Calculated properties

With r²SCAN+D3(BJ), we obtain for CaPS<sub>3</sub> [R-3, No. 148] a reciprocal of the direction-averaged inverse hole effective mass of 1.469 mₑ.
Calculations on SrTiNb2O8 [C2/m] with r2SCAN yield a reciprocal of the direction-averaged inverse hole effective mass of 1.903 mₑ.
With MS0, we obtain for B<sub>4</sub>P<sub>2</sub>AsSb [P-4m2, No. 115] a reciprocal of the direction-averaged inverse hole effective mass of 0.278 mₑ.
Calculations on RbLuIn<sub>2</sub>I<sub>6</sub> [R3, No. 146] with PBEsol yield a reciprocal of the direction-averaged inverse hole effective mass of 0.680 mₑ, a Hill-averaged shear modulus G<sub>H</sub> of 2.08 GPa, an E<sub>VRH</sub> of 5.91 GPa, a C11 of 16.41 GPa and a C12 of 14.28 GPa.
Calculations on Na<sub>2</sub>TiSe<sub>3</sub> [Imm2, No. 44] with r2SCAN (remark: doubtful) yield a reciprocal of the direction-averaged inverse hole effective mass of 1.097 mₑ.
Calculations on In<sub>2</sub>S<sub>2</sub>Se [R-3m, No. 166] with r²SCAN+rVV10+SOC yield a reciprocal of the direction-averaged inverse hole effective mass of 0.727 mₑ.
With MVS, we obtain for Ba<sub>3</sub>STe<sub>2</sub> [I4/mmm, No. 139] a reciprocal of the direction-averaged inverse hole effective mass of 0.473 mₑ.
Calculations on K2CoO2F [P-3m1] with BEEF-vdW (remark: doubtful) yield a reciprocal of the direction-averaged inverse hole effective mass of 7.965 mₑ.
Calculations on BaBe<sub>2</sub>PAs [I4mm, No. 107] with r2SCAN yield a reciprocal of the direction-averaged inverse hole effective mass of 0.200 mₑ.
With PBEsol, we obtain for SrHgF4 [P4/nmm] (2 + 2 superlattice) (remark: doubtful: two programs disagree under PBEsol) a reciprocal of the direction-averaged inverse hole effective mass of 3.028 mₑ.
With TM, we obtain for MgHg<sub>2</sub>Se<sub>2</sub>Te [Imm2, No. 44] (remark: doubtful: the gap is so narrow that the bands may be inverted) a reciprocal of the direction-averaged inverse hole effective mass of 0.092 mₑ.
With PBEsol, we obtain for NbSc2NaO6 [No. 146] a reciprocal of the direction-averaged inverse hole effective mass of 2.361 mₑ, a Hill-averaged shear modulus G<sub>H</sub> of 62.28 GPa, an E<sub>VRH</sub> of 161.6 GPa, a C11 of 245.4 GPa, a C12 of 119.7 GPa and a C13 of 71.06 GPa.
Calculations on LuSbI<sub>6</sub> [C2, No. 5] with LDA yield a reciprocal of the direction-averaged inverse hole effective mass of 0.920 mₑ.
With mBEEF, we obtain for Ba<sub>2</sub>Ca<sub>2</sub>ZnCdS<sub>6</sub> [Amm2, No. 38] a reciprocal of the direction-averaged inverse hole effective mass of 0.856 mₑ.
Calculations on Na2AcYTeS3 [Pm] with HSE06 (remark: doubtful) yield a reciprocal of the direction-averaged inverse hole effective mass of 0.603 mₑ.
Calculations on CsNa<sub>2</sub>ScCl<sub>6</sub> [R3, No. 146] with HISS (remark: doubtful) yield a reciprocal of the direction-averaged inverse hole effective mass of 6.323 mₑ.